{"compound": "Si4GeC3", "space_group": "P3m1", "method": "GFN1-xTB (tight binding)", "remark": "doubtful: the cell and its end members may not have kept one structure", "enthalpy of mixing ΔH_mix from the P63mc end members SiC and SiGe [meV/atom]": 177.6}
{"compound": "Si2GeC", "space_group": "No. 156", "method": "DFT (PBEsol)", "remark": "doubtful: the cell and its end members may not have kept one structure", "enthalpy of mixing ΔH_mix from the P63mc end members SiC and SiGe [meV/atom]": 458.1}